BaPd2Ga in P63/mmc, (10-10) face, 3.8 Å slab by PBEsol → density of states within about 0.2 eV of the Fermi level 0.549 states/eV per atom
Ti2VSn in P4/mmm, (110) face, 11.7 Å slab by PBEsol → density of states within about 0.2 eV of the Fermi level 1.152 states/eV per atom